Computed values

crystal, space group, case, method, remark, result
SnFBr, P21/m, "Cl_F defect, 1 in 12", vdW-DF2, doubtful: it includes the strain energy of another functional's geometry, substitution energy 2.43 eV
MoAs(11-20) surface, P-6m2, 10.0 Å film, LDA, -, electronic density of states near the Fermi level (within about 0.2 eV) 0.931 states/eV per atom
MgZrCo4, F-43m, "neutral Zr_Co defect, 24-atom cell", PBEsol, -, electronic density of states near the Fermi level (within about 0.4 eV) 1.131 states/eV per atom; electron spin polarization in an energy window around EF -35.98 %; total spin magnetic moment of the cell 9.304 Bohr magnetons; largest atomic spin magnetic moment 0.924 Bohr magnetons
Ta2NbSi2, P4/mbm, -, MS-B86bl, -, calculated energy gap 0.00 eV
dugganite-type Pb3Mn3P2TeO14, -, "neutral Te_Pb defect, 46-atom cell, from the pure elements", PBEsol, not the ground state, defect formation energy 2.44 eV
CdHg2SeTe2, Imm2, -, PBEsol, -, calculated energy gap 0.00 eV
CaSnGe3O9, C2, -, r²SCAN, -, V/N 13.1 Å3/atom
Pb2SnS2Se, P-3m1, -, HSE06, -, calculated width of the largest electronic gap close to EF 0.421 eV; calculated electronic gap between occupied and empty levels 0.421 eV